Fe2Co (space group I4/mmm, #139); AM05; calculated VBM–CBM gap 0.0 eV
BaSbAs (space group P21/m, #11); PBEsol; cell volume per atom 31 Å³ per atom